Calculated properties

1. NiAs₂ (001) surface in C2/c, No. 15, 5.2 Å thick layer: PBEsol mean nearest-neighbour distance 2.340 angstrom, height difference between the highest and lowest nuclei in the film 4.155 angstrom, minimum interatomic distance 2.263 angstrom
2. chalcopyrite BeSiN₂ (110) surface, 7.2 Å thick layer: RPBE IP 5.91 eV
3. 3C-SiC, neutral C vacancy defect, 54-site supercell, μ_Si at the Si-rich limit: r2SCAN (remark: doubtful: it includes the strain energy of another functional's geometry) defect formation enthalpy ΔHf 4.50 eV
4. MnB₂ in P6/mmm, No. 191, neutral Mn vacancy defect, 24-atom simulation cell: PBEsol average displacement of first-nearest-neighbor atoms away from the defect site -0.039 angstrom, maximum displacement of a host atom from its unrelaxed position 0.048 angstrom
5. As₂Se₃ in P2₁/c, No. 14, sheet, number of layers: 1: SevenNet-0+D3(BJ) (machine-learned potential) (remark: doubtful: it relaxed to a cell whose proportions differ from the given one's by over 8%) formation energy from the elements 0.00 eV per atom
6. HfSO5 in Pnma: r2SCAN (remark: doubtful: it includes the strain energy of another functional's geometry) formation energy from the elements -2.51 eV per atom
7. MoP₂ in Cmc2₁, No. 36: PBE D(E) averaged from about 0.2 eV below to about 0.2 eV above EF 0.165 states/eV per atom
8. SiGe in P3m1, As substituting for Ge (site 5 of 6), 1 in 18: PBE (remark: doubtful: it includes the strain energy of another functional's geometry) substitutional energy 0.57 eV
9. Ca₂InN in P2₁/m, No. 11, O on the N site, substitution level 1/8: LDA D(E) averaged from about 0.4 eV below to about 0.4 eV above EF 0.243 states/eV per atom
10. Ag₃In₂BiO₆ in C2/m, No. 12: revPBE+D3(BJ) (remark: doubtful) hole effective mass (harmonic mean over directions) 1.703 mₑ
11. SrH₂ in Fm3̄m, No. 225, neutral H vacancy defect, 24-atom simulation cell: r2SCAN average displacement of first-nearest-neighbor atoms away from the defect site 0.123 angstrom, maximum displacement of a host atom from its unrelaxed position 0.183 angstrom
12. hexagonal InN (101̄0) surface, 9.2 Å thick layer: r2SCAN CBM depth below vacuum 4.77 eV [lab value: InN (P63mc): electron affinity = 5.8 eV]
13. Fe₃Si (111) surface in Pm3̄m, No. 221, 8.3 Å thick layer: PBE magnetic moment 1.65 μB/atom
14. ordered Zr₀.₅Ti₀.₅C (010) surface in Pmmn, No. 59, 7.2 Å thick layer: LDA electron work function 4.22 eV
15. InGaS3 in R3c: PET-MAD-S 1.6 (machine-learned potential) formation energy from the elements -0.69 eV per atom
16. ZrTiO4, (100) film, about 10 Å thick, with S for the outermost O: HSE06 calculated minimum vertical band gap 3.812 eV
17. KCaCO3F in P-6m2, (11-20) surface, 7.7 Å film: PBE CBM depth below vacuum 1.86 eV
18. ordered AlP₀.₅As₀.₅ (112̄0) surface in P3m1, No. 156, 9.8 Å thick layer: HSE06@PBE calculated electronic band gap 2.37 eV
19. YScGaN₃ in P3m1, No. 156, Pb on the Ga site, substitution level 1/4: PBEsol unit-cell parameter a 3.252 angstrom, cell length c 7.851 angstrom, average distance from the dopant site to its 6 nearest neighbors 2.296 angstrom, atomic volume change ΔΩ/Ω0 3.334 %
20. cubic diamond (C), (110) surface plane, d_slab = 3.8 Å, hydrogen termination: PBEsol CBM depth below vacuum 1.08 eV
21. alpha-quartz GeO2 in P3221, (0001) surface, 7.7 Å film: RPBE calculated minimum vertical band gap 2.368 eV [lab value: bulk GeO2 (hexagonal, quartz type, P3121): band gap = 6.6 eV]
22. In2Ga2P2SbAs in Pm: r2SCAN hole effective mass (harmonic mean over directions) 0.124 mₑ, largest normal-mode wavenumber at the simulation cell's Brillouin-zone center 354.4 cm-1, mixing enthalpy with respect to Pmc21 InGaPSb and Pmc21 InGaPAs 12.89 meV atom⁻¹
23. ScLaBiFeO₆ in R3, No. 146: r2SCAN+rVV10 (remark: not the ground state) highest spin moment of any atom 3.842 μ_B
24. ordered AlAs₀.₇₅P₀.₂₅ in P4̄3m, No. 215: r2SCAN atomic volume 22.2 Å3/atom